We ran rev-vdW-DF2 on SiH2I adsorbed on Si-terminated IrSi(011) (axes b < a < c) precovered with 2.5 CH2CHCH2 per nm² (periodic surface cell of 1.57 square nanometres) and found that its adsorbate net charge from Bader charge analysis is 0.46 e, its work function change upon adsorption, ΔΦ is 0.13 eV and its maximum harmonic vibrational wavenumber of the adsorbate is 2107 cm-1.
We ran r2SCAN+rVV10 on enol-Hacac(ads) on pristine ZrN(100) (not dissociated, surface concentration 0.73E14 cm-2) and found that its Q_Bader(adsorbate), net is -1.38 e and its adsorption-induced work function change is 0.39 eV.